compound & symmetry & case & method & result \\
\hline
Ti5C2N3 & R-3m & -2% biaxial strain in the (0001) plane & PBEsol & lattice constant a 2.938 Å; lattice constant c 37.17 Å; density 5.475 g/cm³; mean distance to the nearest neighbour 2.088 Å; shortest distance from Ti to its first shell of neighbours 2.081 Å; longest distance from Ti to its first shell of neighbours 2.123 Å \\
AlTaO4 & C2/c & - & PBEsol & theoretical smallest direct gap 3.298 eV \\